According to LAK on r2SCAN geometries, an In atom (neighbours O at 2.02, 2.11, 2.11 and 2.19 Å; nearest metal Ga at 3.12 Å; 1.82 Å from the defect) at an O vacancy with one H 4.1 Å away (charge 0; as H on metal; the missing O was bonded to 2 In and 1 Zn; the metals nearest to the vacant site are In at 1.8 Å, In at 1.9 Å, Zn at 2.2 Å, Zn at 2.5 Å and In at 3.5 Å) in a-InGaZnO<sub>4</sub> at a low density of 5.24 g/cm³ (remark: a learned potential made the glass; this form is never the stable one in HSE06) has a s-orbital spin population in the atom's PAW sphere of 0.017 electrons, a p spin population ρ<sub>p</sub> inside the atom's PAW sphere of 0.036 electrons and a net spin of d character in the atom's projector augmented-wave sphere of 0.011 electrons.